First-principles data

[r²SCAN+rVV10] SrPdO3 (space group Pnma, no. 62): volume = 12.2 A^3/atom
[HSE06 hybrid DFT] AgNbO3 (space group R3c, no. 161): calculated band gap = 3.48 eV [expt.: AgNbO3 (perovskite): band gap 2.8 eV]
[r2SCAN meta-GGA] Fe2CoP6 (space group P-1, no. 2): volume = 12.7 A^3/atom
[HSE06 with independent particles] CuAlGe2As4 (space group I-4, no. 82), wavelength: 193: α_HSE06(193 nm) = 168.82 per μm, electronic contribution to the relative permittivity from HSE06 bands at the independent-particle level = 11.80